Q: What does r2SCAN+rVV10 give for the band of the symmetric C-H stretch of CH3 bonded to O (the higher in wavenumber of 2 such; one mode per cell) at the reacting site after the step O-H* + O-Hf(OMe)3* → (O)2Hf(OMe)2* + MeOH (earlier: Hf(OMe)4 monomer binds at O-H and loses OMe as MeOH) on amorphous SiO2 with 4.1 OH/nm² (1.5 nm² supercell) (remark: such values missed their lab check in r2SCAN+rVV10; one small patch, and a learned potential made the glass; the product may have lower forms)?
A: The harmonic frequency is 2995 cm⁻¹, the anharmonic wavenumber ν̃_anh (Morse approximation) is 2863 cm⁻¹ and the harmonic wavenumber with deuterium substituted for hydrogen is 2143 cm⁻¹.